r²SCAN+SOC predicts that Mg3Au2Ag2 intermetallic (R-3m) (remark: doubtful: it includes the strain energy of another functional's geometry) has a formation energy from the elements of -0.4 eV per atom. SOGGA11 gives Pt7ZnCu intermetallic (P312) a formation energy from the elements of -0.2 eV per atom. PET-MAD-S 1.6 (machine-learned potential) predicts that In4GaTe5 (indium gallium telluride) (Immm) has a formation energy from the elements of -0.4 eV per atom. r2SCAN predicts that Mn4AlFeCo2C8 (C2) (remark: doubtful) has a formation energy from the elements of 0.5 eV per atom. MS-PBEl gives Os3O6BrCl5 (Fmm2) (remark: doubtful: it includes the strain energy of another functional's geometry) a formation energy from the elements of -0.5 eV per atom. HSE06 predicts that Sr2ScO3F (P4/nmm) has a formation energy from the elements of -3.4 eV per atom. r²SCAN+rVV10 gives MnFe2Pd3Ni3 intermetallic (R32) (remark: doubtful: it includes the strain energy of another functional's geometry) a formation energy from the elements of -0.1 eV per atom. MACE-MPA-0+D3(BJ) (machine-learned potential) predicts that Li2H6PtO6 (P-3) has a formation energy from the elements of -1.3 eV per atom. BEEF-vdW predicts that YNiAl4Ge2 (yttrium nickel aluminum germanide) (R-3m) (remark: doubtful: it includes the strain energy of another functional's geometry) has a formation energy from the elements of -0.5 eV per atom. rev-vdW-DF2 gives Sr2PtIn6 intermetallic (P-3m1) (remark: doubtful: it includes the strain energy of another functional's geometry) a formation energy from the elements of -0.4 eV per atom. GAM predicts that Ba2CuAuAs2 (barium copper gold arsenide) (C2/m) (remark: doubtful: it includes the strain energy of another functional's geometry) has a formation energy from the elements of -0.5 eV per atom. SOGGA11 predicts that Ca2HfO4 (Pbam) has a formation energy from the elements of -2.8 eV per atom. PBEsol predicts that HfTiN (C2/m) has a formation energy from the elements of -1.4 eV per atom. PBEsol predicts that MgAuO2 (magnesium gold oxide) (Cmmm) (remark: doubtful: two programs disagree under PBEsol) has a formation energy from the elements of -1.4 eV per atom. HSE06 gives CsRb3Cu2As2 (Pm) a formation energy from the elements of -0.4 eV per atom. MACE-MPA-0 (machine-learned potential) gives NbW2Mo (Fm-3m) a formation energy from the elements of 0.0 eV per atom. TM predicts that Sc6Bi3Te2S (C2/m) (remark: doubtful: it includes the strain energy of another functional's geometry) has a formation energy from the elements of -1.1 eV per atom. AM05 gives MgHg2Zn2Te5 (R3m) (remark: doubtful: it includes the strain energy of another functional's geometry) a formation energy from the elements of -0.3 eV per atom. MACE-MPA-0 (machine-learned potential) predicts that Fe6PtPdNi2 intermetallic (P4mm) has a formation energy from the elements of 0.0 eV per atom. r²SCAN+SOC predicts that Nb2W2Mo3C7 (niobium tungsten molybdenum carbide) (P3m1) (remark: doubtful: it includes the strain energy of another functional's geometry) has a formation energy from the elements of -0.2 eV per atom. r2SCAN gives Mg4Pt4ZnIn3 intermetallic (P-43m) a formation energy from the elements of -0.6 eV per atom. PET-OMAD-S (machine-learned potential) predicts that Mg2TeS (Cm) has a formation energy from the elements of -1.1 eV per atom. PBEsol predicts that ZrTeSe (Cm) has a formation energy from the elements of -1.1 eV per atom. PET-OMAD-S (machine-learned potential) predicts that Sr3In4Ge2 (strontium indium germanide) (C2/m) has a formation energy from the elements of -0.5 eV per atom.